Formula	Space group	System	Method	Remark	Result
FeGaHfPd	F4̄3m, cubic	-	optB88-vdW	not the ground state; doubtful: it includes the strain energy of another functional's geometry	heat of formation -0.5 eV atom⁻¹
AlAsGa₄P₄	Imm2, orthorhombic	-	PET-OMAD-S (machine-learned potential)	-	V/N 21 Å³ per atom
CuLiO₄Sr₂	P4/mmm, tetragonal	-	r2SCAN	-	electron band mass 1.24 m_0
Hf₆NO	R3̄, rhombohedral	at p = 3 GPa	r2SCAN	-	dilatation ΔV/V -1.805 %
AgNi2IO6	R3	-	PBEsol	not the ground state	bulk modulus 140 GPa
Co3CuIn4	P3m1	-	AM05+SOC	-	density of states within about 0.2 eV of the Fermi energy 1.162 states/eV per atom; maximum spin magnetic moment on a single atom 1.730 Bohr magnetons; maximum on-site orbital magnetic moment (absolute value) 0.130 Bohr magnetons
AlKSe₂	I4̄2d, tetragonal	at p = 8 GPa	PBEsol	-	theoretical E_g (direct) 2.563 eV
CoGeRhTi	R3m, rhombohedral	-1.6% (0001) biaxial strain	PBEsol	-	theoretical band-gap energy 0.2 eV
In2AsP	P4/mmm	+2.25% shear strain between [001] and [110]	MACE-MPA-0 (machine-learned potential)	-	E(ε) − E(0) 0.858 meV per atom; shearing stress 0.548 GPa
ZnB2O4	I4/m	-	MACE-MPA-0 (machine-learned potential)	-	isotropic shear modulus μ (Hill approximation) 35.48 GPa; modulus of elasticity (Hill average) 82.87 GPa; elastic tensor component C11 108.3 GPa; elastic tensor component C12 18.78 GPa; elastic tensor component C13 -36.57 GPa; elastic tensor component C33 283.6 GPa
C16H15	P-1	at 0.5 GPa	SevenNet-l3i5+D3(BJ) (machine-learned potential)	without LO-TO splitting	top zone-centre optical mode 3148 cm-1
FeNi₃S₄	I4̄2m, tetragonal	-	PBEsol	-	heat of formation -0.4 eV atom⁻¹